DFT results

Within r2SCAN meta-GGA, Ga5PAs3Sb (R3m) (remark: doubtful: two programs disagree under PBEsol) is found to have a lattice thermal conductivity along the c axis at 300 K of 15.69 W/(m K).

Measurements on HfO2 (phase not stated) find a smallest direct gap of 5.9 eV. HfO2 (P42/nmc) was studied in M06-2X, where its calculated smallest direct gap equals 9.363 eV.

Within MACE-MPA-0 (machine-learned potential), Na2TiCrS4 (P2/m) (remark: without LO-TO splitting) is found to have a highest zone-center phonon frequency of 306 cm⁻¹.

Within HSE06 hybrid DFT, BaRuAs (P4/nmm) is found to have a density of states within about 0.2 eV of the Fermi level of 0.466 states/eV per atom, a shear modulus (Hill average) of 20.43 GPa, a Young's modulus (Hill average) of 51.03 GPa, an elastic constant C11 of 122.8 GPa, an elastic constant C12 of 25.11 GPa and an elastic constant C13 of 11.05 GPa.

Within SevenNet-0+D3(BJ) (machine-learned potential), SrCaCdAsP (Cmc2_1) is found to have a bulk modulus of 48 GPa.

Within OFR2, WIr2Si2 (P-3m1) is found to have a formation energy of -0.20 eV per atom.

Within MACE-MPA-0 (machine-learned potential), Nb3Ti2Mo4 (P-3m1) is found to have a shear modulus (Hill average) of 49.39 GPa, a Young's modulus (Hill average) of 136.3 GPa, an elastic constant C11 of 257.1 GPa, an elastic constant C12 of 143.9 GPa, an elastic constant C13 of 167.1 GPa and an elastic constant C33 of 237.3 GPa.

Within DFT (PBEsol), In2PAs (P3m1) (remark: without LO-TO splitting) is found to have a highest zone-center phonon frequency of 302 cm⁻¹.

Sc6Ir3Ni2Pd (Cmmm) was studied in HSE06 hybrid DFT, where its volume equals 16.5 Å³ per atom.

Within HSE06 hybrid DFT, Ti3ReAu2 (P4/mmm) is found to have a calculated band gap of 0.00 eV.

ScNiSi (P-62m) was studied in PET-OMat-S (machine-learned potential), where its bulk modulus equals 133 GPa.

TiRuIr6 (P4/mmm) was studied in DFT (PBEsol), where its elastic constant C33 equals 570.7 GPa, its elastic constant C44 equals 268.4 GPa, its Poisson's ratio (Hill average) equals 0.237, its longitudinal speed of sound in a polycrystal equals 5.774 km/s, its transverse speed of sound in a polycrystal equals 3.389 km/s and its elastic Debye temperature equals 464.1 K.

Within HSE06 hybrid DFT, Rb2InScS4 (P2/m) (on the lattice of Rb2YScS4) is found to have a calculated smallest direct gap of 2.550 eV.

Nb5Mo3 (P4/mmm) (-2% biaxial strain in the (100) plane) was studied in r2SCAN meta-GGA, where its calculated band gap equals 0.00 eV.

Mg4TeS2Se (Pmm2) was studied in PET-OMAD-S (machine-learned potential), where its transverse speed of sound in a polycrystal equals 2.269 km/s and its elastic Debye temperature equals 257.2 K.

Within HISS, TaV2SiC4 (P3m1) (-2% biaxial strain in the (10-10) plane) is found to have a density of states within about 0.2 eV of the Fermi level of 0.370 states/eV per atom, an energy relative to the unstrained cell of 12.27 meV/atom and a mean in-plane stress, positive in tension of -8.546 GPa.

Within r2SCAN meta-GGA, Ti3VSi4 (Pmmm) is found to have a formation energy of -0.47 eV per atom.

MoIrNiZn (I-4m2) (on the lattice of TaIrNiZn) was studied in r2SCAN meta-GGA, where its calculated band gap equals 0.00 eV.

Within DFT (PBEsol), CaTlO6I (P312) is found to have a bulk modulus of 88 GPa.

Within r2SCAN meta-GGA, TaZn3 (P-6m2) is found to have a volume of 15.5 Å³ per atom.

Al4PBiSb2 (R3m) was studied in TASK, where its calculated band gap equals 1.01 eV.

Within PET-OMat-S (machine-learned potential), CaIn3 (Pm-3m) is found to have a longitudinal speed of sound in a polycrystal of 3.273 km/s, a transverse speed of sound in a polycrystal of 1.835 km/s and an elastic Debye temperature of 203.8 K.

Within r2SCAN meta-GGA, Ti2In (Cmcm) (-2.25% biaxial strain in the (001) plane) is found to have a longest distance from In to its first shell of neighbours of 3.108 Å and a strain normal to the (001) plane of 1.134 %.

BaAu2P2 (I4/mmm) was studied in HSE06 hybrid DFT, where its density of states within about 0.2 eV of the Fermi level equals 0.145 states/eV per atom.

Within DFT (PBEsol), Bi12SnO20 (I23) (-2.4% uniaxial strain along [111]) is found to have a volume of 15.9 Å³ per atom.

When unstrained MgTe (β, wurtzite, P63mc) is measured, the band gap is 3.49 eV (direct). wurtzite magnesium telluride (-0.75% biaxial strain in the (0001) plane) was studied in rMGGAC, where its calculated band gap equals 4.01 eV.

YGa2 (P6_3/mmc) (on the lattice of CaGa2) was studied in DFT (PBEsol), where its density of states within about 0.4 eV of the Fermi level equals 0.436 states/eV per atom, its highest zone-centre vibration of the computed cell equals 215.8 cm⁻¹, its Drude plasma energy (mean over directions) equals 4.985 eV, its Drude plasma energy (in the basal plane) equals 4.691 eV, its Drude plasma energy (along c) equals 5.527 eV and its resistivity times mean free path, ρλ (mean over directions) equals 14.28 10⁻¹⁶ Ω m².

Within WC, Cd2GeSiAs4 (I-4) is found to have a formation energy of -0.07 eV per atom.

Within DFT-LDA, Nb2Rh (I4/mcm) is found to have a density of states within about 0.2 eV of the Fermi level of 0.841 states/eV per atom.

WTiSi2 (P4mm) was studied in DFT (PBEsol) (remark: without LO-TO splitting), where its highest zone-center phonon frequency equals 410 cm⁻¹.

Within DFT (PBEsol), NbWC (P3m1) (remark: without LO-TO splitting) is found to have a highest zone-center phonon frequency of 668 cm⁻¹.

Cs2Rb2OIBr (I4mm) was studied in mBEEF, where its mean electron effective mass equals 0.43 electron masses.